compound, symmetry, case, theory, remark, result
tetragonal Mo1 O8 Pb2 W1, No. 82, -, PBEsol, -, mh* (harmonic average over directions) 1.349 m_0; excess enthalpy over a mechanical mixture of I41/a PbWO4 and I41/a PbMoO4 0.266 meV/atom
monoclinic Hf1 S1 Se1, No. 12, "two-dimensional structure, 2 layers", r2SCAN+D3(BJ), -, mh* (harmonic average over directions) 0.208 m_0
monoclinic Mg1 Pb4 S2 Se4 Sn1, No. 10, -, GLLB-SC, -, mh* (harmonic average over directions) 0.114 m_0
BaSc2HfO6, Pmc21, -, LDA, -, mh* (harmonic average over directions) 1.520 m_0
CdH2O2, P-3m1, "sheet, 1 layer", optB88-vdW, doubtful, mh* (harmonic average over directions) 1.403 m_0
rhombohedral Al1 Ga1 N6 Y4, No. 146, -, PBE, -, mh* (harmonic average over directions) 0.965 m_0
rhombohedral Li4 Nb1 O12 Ta3, No. 146, -, PBEsol, doubtful, mh* (harmonic average over directions) 2.715 m_0
triclinic Ge2 O8 Si1 Sn1, No. 2, -, PBE, -, mh* (harmonic average over directions) 1.398 m_0; Voigt–Reuss–Hill shear modulus 122.9 GPa; E_Hill 308.3 GPa; maximum phonon frequency at Γ (simulation cell) 791.7 cm-1; excess enthalpy over a mechanical mixture of P21/c SnGeO4 and P21/c SiGeO4 37.24 meV/atom; VRH Poisson's ratio 0.254
CdMnCl4, C2/m, "sheet, 1 layer", LDA, doubtful, mh* (harmonic average over directions) 1.398 m_0
lakargiite (calcium zirconate), -, -, PBE, -, mh* (harmonic average over directions) 0.887 m_0
rhombohedral Al3 O6 Sc1, No. 146, -, PBE, doubtful, mh* (harmonic average over directions) 1.084 m_0
MgCdTeSe, I212121, -, PBE+D3, -, mh* (harmonic average over directions) 0.273 m_0; excess enthalpy over a mechanical mixture of I-42d MgCdTe2 and I-42d MgCdSe2 12.92 meV/atom
Li2GeSe3, Cc, -, PBE, -, mh* (harmonic average over directions) 0.575 m_0
monoclinic Br2 Cl3 K5, No. 12, -, PBE, -, mh* (harmonic average over directions) 1.908 m_0; Voigt–Reuss–Hill shear modulus 8.64 GPa; E_Hill 21.87 GPa; VRH Poisson's ratio 0.266; aggregate compressional wave velocity VP 3.473 km s⁻¹
monoclinic Ge2 Sb4 Se1 Te7, No. 8, -, optB88-vdW, doubtful: the gap is so narrow that the bands may be inverted, mh* (harmonic average over directions) 0.155 m_0
rhombohedral Al3 In3 O12 W1, No. 146, -, PBEsol, -, mh* (harmonic average over directions) 6.092 m_0
orthorhombic Ge2 S1 Se1, No. 26, -, PBE+rVV10L, -, mh* (harmonic average over directions) 0.560 m_0
orthorhombic Ge1 Hf1 O8 Sn1 Zr1, No. 47, -, PBE, -, mh* (harmonic average over directions) 1.926 m_0
cubic Br3 F1 Na4, No. 221, -, r²SCAN, -, mh* (harmonic average over directions) 1.450 m_0
SiGe5N8, I-4, -, revTPSS, doubtful, mh* (harmonic average over directions) 1.486 m_0
orthorhombic Ge1 O12 Si4 Sn1, No. 21, -, r²SCAN, doubtful, mh* (harmonic average over directions) 2.353 m_0
MgZn2Si3N6, Cm, -, PBE+D3(BJ), doubtful, mh* (harmonic average over directions) 0.698 m_0
monoclinic Cd4 S2 Se1 Te1, No. 8, -, r²SCAN, -, mh* (harmonic average over directions) 0.332 m_0
hexagonal gallium(II) sulfide, -, -, PBE+D3(BJ), -, mh* (harmonic average over directions) 0.405 m_0
orthorhombic Cs2 F3 H3 Mn1, No. 42, -, PBE, -, mh* (harmonic average over directions) 3.414 m_0; largest atomic spin magnetic moment 3.029 Bohr magnetons
cubic YF3 (yttrium fluoride), No. 221, -, r²SCAN, doubtful, mh* (harmonic average over directions) 4.331 m_0
monoclinic Hf2 S5 Se3 Zr2, No. 8, "two-dimensional structure, 2 layers", PBE+D3(BJ), -, mh* (harmonic average over directions) 0.200 m_0
monoclinic As1 Ga3 In3 P5, No. 8, -, r²SCAN, -, mh* (harmonic average over directions) 0.188 m_0
monoclinic Al1 In1 O3, No. 8, -, rSCAN, doubtful, mh* (harmonic average over directions) 4.259 m_0
orthorhombic Cd1 S1 Se2 Te1 Zn3, No. 35, -, PBE+D3(BJ), -, mh* (harmonic average over directions) 0.220 m_0; excess enthalpy over a mechanical mixture of Pmm2 CdZn3Se3Te and Pmm2 CdZn3S3Te 0.988 meV/atom
ZrNCl, R-3m, -, vdW-DF-cx, -, mh* (harmonic average over directions) 0.987 m_0
WMoO6, Pmn21, -, r2SCAN+rVV10, -, mh* (harmonic average over directions) 1.728 m_0; Voigt–Reuss–Hill shear modulus 54.87 GPa; E_Hill 130.3 GPa